Within PBEsol+DMFT, the (110) HfTi2V2N5 surface [I4/mmm, no. 139] (6.3 Å thick film) is found to have a largest lasting moment of a d shell in the paramagnet of 0.955 μB, a largest instantaneous moment of a d shell of 1.968 μB and a mass enhancement of the quasiparticles of 1.926. Antimony on the platinum site (SbPt) (site 3 of 3) in TiPt3SSe7 [Cm, no. 8] (1/6 substitution) was studied in PBEsol+DMFT, where its largest lasting moment of a d shell in the paramagnet equals 0.071 μB and its largest instantaneous moment of a d shell equals 1.480 μB. Within PBEsol+DMFT, the (001) Ni8SnAs2 surface [P-1, no. 2] (6.0 Å thick film) is found to have a largest lasting moment of a d shell in the paramagnet of 0.230 μB, a largest instantaneous moment of a d shell of 1.006 μB and a mass enhancement of the quasiparticles of 1.758. Within PBEsol+DMFT, a neutral vacant copper site (VCu) in ScCoCuSn [F-43m, no. 216] (32-atom supercell) is found to have a largest lasting moment of a d shell in the paramagnet of 0.734 μB and a largest instantaneous moment of a d shell of 1.476 μB. Silicon on the carbon site (SiC) (2-fold site) in K3CuC4N4 [R3c, no. 161] (1/8 substitution) was studied in PBEsol+DMFT, where its largest lasting moment of a d shell in the paramagnet equals 0.004 μB and its largest instantaneous moment of a d shell equals 0.418 μB. Within PBEsol+DMFT, the (010) PdNiTe surface [Pnma, no. 62] (3.7 Å thick film) is found to have a largest lasting moment of a d shell in the paramagnet of 0.488 μB and a largest instantaneous moment of a d shell of 1.030 μB. NiSnF6 [R-3, no. 148] was studied in PBEsol+DMFT, where its largest lasting moment of a d shell in the paramagnet equals 1.928 μB and its largest instantaneous moment of a d shell equals 1.946 μB. Bromine on the boron site (BrB) (3-fold site) in Ti3B4 [Immm, no. 71] (with 25% bromine) was studied in PBEsol+DMFT, where its largest lasting moment of a d shell in the paramagnet equals 0.088 μB and its largest instantaneous moment of a d shell equals 1.556 μB.